Calculated properties

Crystal & Case & Functional & Remark & Result \\
\hline
CH2CHCCH adsorbed on Mo/Si-terminated tetragonal MoSi2(110) & - & r2SCAN+rVV10//rev-vdW-DF2 & the same calculation in rev-vdW-DF2 missed its lab check & adsorption energy (negative values indicate binding) -3.65 eV; formation energy relative to CH4(g) and H2(g) 3.98 eV \\
amorphous Si3N4 with 4.3 NH2 and 4.3 NH per 100 Å² of surface & HfCl4 adsorbed on a full inhibitor layer of acetic acid (bound by AcOH + NH2* → C2H3O2* + NH3; 4.3 per nm²), less one molecule per cell,, 1.16 nm² cell & transition-state theory on ωB97M-V//r2SCAN+rVV10 & not checked against measurements; one patch of a glass that a learned potential made; the slab has a lower form; with estimated vibrations & kB T² d ln k_des/dT for molecular desorption at 250 °C 2.29 eV; log10 of the rate constant for non-dissociative desorption in s⁻¹ at 150 °C -10.2; log10 of the rate constant for non-dissociative desorption in s⁻¹ at 250 °C -5.0; log10 of the rate constant for non-dissociative desorption in s⁻¹ at 350 °C -1.5 \\
baddeleyite-type hafnium oxide & substitutional Cr impurity at the Hf site (Cr_Hf), charge 0, spin 1, about C1 symmetry, nucleus: O with 1 Cr at 2.06 Å and 3 Hf at 2.17 to 2.26 Å, 2.06 Å from the atom with the most spin & r2SCAN on HSE06 geometries & - & ¹⁷O quadrupolar coupling constant CQ -2.07 MHz; net unpaired spin inside the atomic Voronoi polyhedron -0.013 electrons \\
one added water molecule (whole or as two hydroxyls) in amorphous In-Ga oxide (In:Ga = 1:1) & at a site beside a void where it rests at charge 0 as two hydroxyls, with O bonded to In at 2.16 Å, In at 2.16 Å, Ga at 2.17 Å, and O bonded to Ga at 2.09 Å, In at 2.18 Å, Fermi level at the conduction band minimum, against water vapour & HSE06 (relaxed in HSE06) & a learned potential made the glass; not checked against measurements, and a related check on crystals missed; without dispersion; one site in one model & E_f (q = 0) -0.72 eV \\